Within DFT-HSE06, interstitial H near the interface of Al2O3 on In0.5Ga0.5As(110) (0.1 Å into the amorphous Al2O3 from interface 2, the lower (110) face of In0.5Ga0.5As against Al2O3, bonded to 1 As at charge +1, bonded to 1 As at charge -1) (remark: one site in one model) is found to have a net spin moment of the cell at charge +1 of 0.00 μB, a d<sub>min</sub> of the H atom (bond to As, q = +1) of 1.512 Å and an IAO charge of the H atom, charge state +1 of -0.01 e.
Within ωB97X-D3(BJ), the entrance-channel complex of the gas-phase PtH(CH<sub>3</sub>)(CO)<sub>2</sub> + AlH<sub>3</sub> → PtH<sub>2</sub>(CO)<sub>2</sub> + AlH<sub>2</sub>(CH<sub>3</sub>) exchange reaction (singlet) is found to have a separation of the aluminum and carbon atoms between which the reaction forms a bond of 3.19 Å and an Al-C Mayer bond order (bond formed by the reaction) of 0.07.
The band of the symmetric C-H stretch of CH3 bonded to Ga (one mode per cell) at the reacting site after the step O-GaMe2* + H2O → O-GaMe(OH)* + CH4 (earlier: GaMe3 binds at O-H and loses Me as CH4) on amorphous InGaZnO<sub>4</sub> with 6.9 OH/nm² (1.2 nm² cell) was studied in r2SCAN+rVV10 (remark: one small patch, and a learned potential made the glass; the product may have lower forms), where its mean length of the bonds involved in the stretch equals 1.091 Å and its Cartesian interatomic force constant along the bond equals 30.8 eV/Å².
Within r2SCAN ΔSCF on r2SCAN+rVV10 geometries, a surface Ga atom (bonded to 3 O, and to N of the adsorbate; 0.2 Å below the adsorbate-free surface's top heavy atom; one of 3 alike) beside intact adsorbed Hf(NMe2)4 on pristine (010) facet of β-phase Ga<sub>2</sub>O<sub>3</sub> (coverage 0.73 per nm²) (remark: its lab check passed, but had no case like this; the surface is metastable, as it has a lower form; partly dissociated, with a bond stretched by over 18%; its calibration, in a metal, may not carry over; a bond of the surface opens) is found to have a Ga 2p3/2 binding energy (referenced to the vacuum level of the adsorbate-free surface, calibrated to one measured line) of 1122.96 eV.
Within rev-vdW-DF2, the band of the torsion of OH bonded to Ga (mixed with the Ga-O stretch of OH2 bonded to Ga; the 3rd highest in wavenumber of 4 such; one mode per cell) on GaN(0001) with three OH and one H<sub>2</sub>O per four surface Ga atoms (one adsorbate on each) (1.0 nm² cell) (remark: not checked against measurements; the slab has an unscreened polarization field) is found to have an integrated IR absorption intensity per cell, polarised along the surface normal of 0.7 km/mol.
2H-WSe2 (P63/mmc) with Si on 2.08% of the Se sites (6.7×10²⁰ cm⁻³) (bulk layered crystal, periodic array of neutral dopants, at the undoped r2SCAN+rVV10 lattice) was studied in r2SCAN+rVV10 (remark: not checked against measurements), where its direction-averaged linear strain of the lattice at zero stress equals 0.027 %, its relative change in lattice parameter c on relaxing the cell equals -0.474 %, its basal-plane strain upon cell relaxation equals 0.277 %, its solute lattice expansion coefficient (linear strain per solute number density) equals 0.40 Å³ and its theoretical bandgap shift caused solely by the dopants' lattice strain equals -0.025 eV.
Ag diffusion via vacancies in NbSi<sub>2</sub> (P6<sub>2</sub>22, No. 180) (on Nb's site, paired with a vacancy of Nb) was studied in DFT-r2SCAN (remark: not checked against measurements), where its solute–vacancy binding enthalpy at 0 K (positive when the pair is bound) equals 0.19 eV.
Within DD-r2SCAN, a complex of a Ti substitutional on Hf and a S substitutional on O in monoclinic HfO<sub>2</sub> (in its lowest form at each charge) (remark: its two charges lie on unlike sites or axes; not checked against measurements) is found to have a transition level ε(-1/-2) measured from the VBM of 5.64 eV, a ∂(ε(-1/-2) − E<sub>VBM</sub>)/∂P of -5 meV/GPa and a pressure coefficient of E<sub>C</sub> − ε(-1/-2) of 13 meV/GPa.
A Te substitutional on O in monoclinic ZrO<sub>2</sub> (P2<sub>1</sub>/c, No. 14) (charge +1, spin 1/2, on the O site with 3 Zr at a mean 2.09 Å, about C1 symmetry) was studied in PBEsol on HSE06 geometries (remark: this charge is never the stable one), where its sum of O atomic spin populations equals 0.43 electrons, its sum of Te atomic spin populations equals 0.40 electrons and its sum of Zr atomic spin populations equals 0.16 electrons.
The substitutional Ru-Cl pair (both on Mo sites) in Mo (Im-3m, No. 229) (108-site supercell) was studied in RPBE on rescaled r2SCAN geometries (remark: not checked against measurements; only an order of magnitude, with no vibrational entropy), where its log₁₀ K<sub>pair</sub> at 100 °C (dilute-limit equilibrium ratio of pair concentration to the product of isolated-solute concentrations, all per host atom) equals 5.2 and its log₁₀ K<sub>pair</sub> at 400 °C (dilute-limit equilibrium ratio of pair concentration to the product of isolated-solute concentrations, all per host atom) equals 3.3.
Within transition-state theory on r2SCAN+rVV10, the reaction Zn-O + H2 → Zn-H + H-O of one molecule with one Zn-O bond in amorphous phase of ZnSnO<sub>3</sub> (at one 2.06 Å bond picked as typical, with the attacked Zn bonded to 5 O, and the leaving O to 2 Sn and 2 Zn at angles of 104°, 109° and 110° to the bond) (remark: not checked against measurements; a learned potential made the glass; may be several orders of magnitude too high; the search is unsure in glasses with a metal; reducing the cations instead may be far more favourable; the attacked bond doesn't fully break; a higher saddle may lie on the way; no tunnelling or back reaction) is found to have a log10 of the rate constant in s⁻¹ from the pre-reaction complex at 25 °C of 0.0 and a base-10 logarithm of the per-bond reaction rate in s⁻¹ under equilibrium with the gas phase (p = 1 bar, T = 25 °C) of -21.1.
A Ni substitutional on Mg in periclase (MgO) (charge +1, spin 1/2, about D4h symmetry, nucleus: Mg with 6 O at 2.08 to 2.11 Å, 4.23 Å from the atom with the most spin, mean of 2 alike) was studied in r2SCAN on HSE06 geometries, where its magnesium-25 quadrupole coupling constant eQV_zz/h equals 0.28 MHz and its site spin magnetisation (Voronoi-cell integration) equals 0.006 electrons.